First-principles data

Te$_3$Zr (space group P2$_1$/m) / r²SCAN+rVV10 / axial strain ε$_a$ (%) at a volume strain of 1% 0.20 / percentage b-axis strain at 1% volumetric strain 0.26 / % change in c per 1% change in cell volume 0.51
O$_4$RhTa (space group I4$_1$md) / r2SCAN meta-GGA / axial strain ε$_a$ (%) at a volume strain of 1% 0.35 / % change in c per 1% change in cell volume 0.30
AlBaFGe (space group P4/nmm) / r2SCAN meta-GGA / axial strain ε$_a$ (%) at a volume strain of 1% 0.28 / % change in c per 1% change in cell volume 0.44
Y(SeO3)F (space group P21/m) / r2SCAN meta-GGA / axial strain ε$_a$ (%) at a volume strain of 1% 0.22 / percentage b-axis strain at 1% volumetric strain 0.23 / % change in c per 1% change in cell volume 0.42
PPt$_5$Sn (space group P4/mmm) / r2SCAN meta-GGA / axial strain ε$_a$ (%) at a volume strain of 1% 0.30 / % change in c per 1% change in cell volume 0.41
kagome Fe3Sn2 (space group R-3m) / r2SCAN meta-GGA / axial strain ε$_a$ (%) at a volume strain of 1% 0.23 / % change in c per 1% change in cell volume 0.55
O$_2$Si (space group I-42d) / r2SCAN meta-GGA / axial strain ε$_a$ (%) at a volume strain of 1% 0.45 / % change in c per 1% change in cell volume 0.10
Pt$_3$Ta (space group Pmmn) / r2SCAN meta-GGA / axial strain ε$_a$ (%) at a volume strain of 1% 0.33 / percentage b-axis strain at 1% volumetric strain 0.34 / % change in c per 1% change in cell volume 0.33
GaNTi$_2$ MAX phase / r2SCAN meta-GGA / axial strain ε$_a$ (%) at a volume strain of 1% 0.33 / % change in c per 1% change in cell volume 0.34
GaGeMn (space group P4/nmm) / r2SCAN meta-GGA / axial strain ε$_a$ (%) at a volume strain of 1% 0.40 / % change in c per 1% change in cell volume 0.20
AuMn$_2$ (space group I4/mmm) / r2SCAN meta-GGA / axial strain ε$_a$ (%) at a volume strain of 1% 0.37 / % change in c per 1% change in cell volume 0.27
O$_5$SiSr$_3$ (space group P4/ncc) / r2SCAN meta-GGA / axial strain ε$_a$ (%) at a volume strain of 1% 0.48 / % change in c per 1% change in cell volume 0.04
NaLa2RuO6 (space group P21/c) / r2SCAN meta-GGA / axial strain ε$_a$ (%) at a volume strain of 1% 0.28 / percentage b-axis strain at 1% volumetric strain 0.40 / % change in c per 1% change in cell volume 0.29
CuInSiTe4 (space group I-4) / r²SCAN+rVV10 / axial strain ε$_a$ (%) at a volume strain of 1% 0.37 / % change in c per 1% change in cell volume 0.26
FGd$_4$Na$_5$O$_{16}$Si$_4$ (space group I-4) / r2SCAN meta-GGA / axial strain ε$_a$ (%) at a volume strain of 1% 0.36 / % change in c per 1% change in cell volume 0.29
N$_4$OTi$_8$ (space group P-4m2) / r2SCAN meta-GGA / axial strain ε$_a$ (%) at a volume strain of 1% 0.29 / % change in c per 1% change in cell volume 0.41
CuEuSb (space group P6$_3$/mmc) / r2SCAN meta-GGA / axial strain ε$_a$ (%) at a volume strain of 1% 0.19 / % change in c per 1% change in cell volume 0.62
ClMn$_2$O$_4$P (space group Pna2$_1$) / r²SCAN+U / axial strain ε$_a$ (%) at a volume strain of 1% 0.26 / percentage b-axis strain at 1% volumetric strain 0.39 / % change in c per 1% change in cell volume 0.36
AlCuS$_4$Zn$_2$ (space group I-42m) / r2SCAN meta-GGA / axial strain ε$_a$ (%) at a volume strain of 1% 0.35 / % change in c per 1% change in cell volume 0.30
Bi$_2$O$_6$S (space group C2/c) / r2SCAN meta-GGA / axial strain ε$_a$ (%) at a volume strain of 1% 0.16 / percentage b-axis strain at 1% volumetric strain 0.50 / % change in c per 1% change in cell volume 0.33
tetragonal Mg$_2$O$_4$Ti / r2SCAN meta-GGA / axial strain ε$_a$ (%) at a volume strain of 1% 0.33 / % change in c per 1% change in cell volume 0.34
Ba$_3$Lu$_4$O$_9$ (space group R32) / r2SCAN meta-GGA / axial strain ε$_a$ (%) at a volume strain of 1% 0.33 / % change in c per 1% change in cell volume 0.33
Mn$_2$Mo$_3$O$_8$ (space group P6$_3$mc) / r²SCAN+U / axial strain ε$_a$ (%) at a volume strain of 1% 0.25 / % change in c per 1% change in cell volume 0.49
Ba$_4$Nb$_3$O$_{10}$ (space group I4/mmm) / r2SCAN meta-GGA / axial strain ε$_a$ (%) at a volume strain of 1% 0.32 / % change in c per 1% change in cell volume 0.37